Computed values

DFT (PBEsol) run on La2 S2 Te1 [Immm, orthorhombic] finished: formation energy = -2.0 eV/atom
SevenNet-0 (machine-learned potential) run on ordered Mg₁.₇₅Zn₀.₂₅Ge [P4̄3m, cubic] finished: formation energy = -0.2 eV/atom
DFT-LDA run on SrCaAuSb [F-43m] finished: formation energy = -0.9 eV/atom
mBEEF run on Ge1 S1 Sb2 Te3 [R3m, rhombohedral] (remark: doubtful: it includes the strain energy of another functional's geometry) finished: formation energy = -0.1 eV/atom